Crystal; Space group; Case; Theory; Remark; Result
Ga4PAs2Sb; #82; -; r2SCAN; -; bulk modulus 70 GPa
YNi4Sn; #65; -; r2SCAN; -; E_f -0.37 eV atom⁻¹
TlGaCl3F3; P1; -; BLYP; -; effective mass of electrons 0.72 mₑ
Heusler HfPd2Sn; Fm-3m; -; HSE06; -; E_f -0.89 eV atom⁻¹
HfZr2SSe5; P3m1; -; r2SCAN+D3(BJ); -; calculated E_gap 0.63 eV
MoIr2Cu; #123; -; PET-OMat-S (machine-learned potential); -; minimum optical phonon frequency ω_min at the Γ point (imaginary modes negative) 101.2 1/cm
ordered Rb0.75K0.25H; #65; -; HSEsol; -; calculated E_gap 3.70 eV
BAl6Sb3As4; #12; -; HSE06; -; E_f 0.12 eV atom⁻¹
RuCoAl; #63; biaxial ε∥ = +1.6%, (001) plane; r2SCAN; -; minimum optical phonon frequency ω_min at the Γ point (imaginary modes negative) 31.98 1/cm
MgHg2STe2; P3m1; -; r2SCAN; without LO-TO splitting; highest phonon wavenumber at q = 0 (without LO–TO splitting) 250 1/cm
WZnAl2; #119; biaxial ε∥ = -1%, (001) plane; SOGGA; -; volume 14.1 Å³/atom
GaAl3PSb3; #8; -; LDA; -; effective mass of electrons 0.09 mₑ
Hg3STeSe; P21; -; Stillinger-Weber (force field); -; volume 28.7 Å³/atom
TiRe3S6Te2; #156; -; HSE06+D3(BJ); doubtful; volume 18.3 Å³/atom
BaPtBiO6; #149; uniaxial strain ∥ [11-20]: +1%; MS2; -; calculated E_gap 0.00 eV
Al2TeSe4; I4/m; -1% biaxial strain in the (001) plane; PET-MAD-S 1.6 (machine-learned potential); -; "ΔE vs. the undeformed cell 0.682 meV/atom; mean in-plane stress σ∥ (positive = tensile) -0.412 GPa"
NaZn2AlTe4; I-42m; -; r2SCAN; -; "mass per unit volume 4.590 g/cm3; mean nearest-neighbour distance 2.680 Å; lattice parameter along the a axis 6.433 Å; lattice constant c 12.08 Å; avg. NN distance at the Na site (4 neighbors) 2.942 Å"
L10 AuCu; #123; uniaxial strain ∥ [100]: +1%; LDA+SOC; -; "electronic DOS in a window of about ±0.2 eV centered on the Fermi energy 0.298 states/eV per atom; mean carrier speed at the Fermi energy 9.212 10⁵ m/s"
CeAu2Al; #225; -; LDA; doubtful; mean carrier speed at the Fermi energy 2.468 10⁵ m/s
ScAuCu; #63; -; N12; -; electronic DOS in a window of about ±0.2 eV centered on the Fermi energy 0.589 states/eV per atom
MgCd2ZnS4; P-42m; on the lattice of MgCd2ZnSe4; revM11; -; calculated Eg^dir 6.951 eV
SrCd2Ge2; #139; -; PBEsol; doubtful; "300 K lattice-scattering resistivity in the basal plane 55.51 micro-ohm cm; phonon-limited electrical resistivity ρc at 300 K 35.24 micro-ohm cm; λ 0.974; electron mean free path (EMFP) at 300 K 4.625 nm"
Ti2NbB2; #127; cell parameters taken from Ti2VB2; r2SCAN; -; "300 K lattice-scattering resistivity in the basal plane 39.06 micro-ohm cm; phonon-limited electrical resistivity ρc at 300 K 17.58 micro-ohm cm; λ 0.659; electron mean free path (EMFP) at 300 K 3.472 nm"
CsKS; #166; cell parameters taken from CsRbS; PBEsol; without LO-TO splitting; highest phonon wavenumber at q = 0 (without LO–TO splitting) 170 1/cm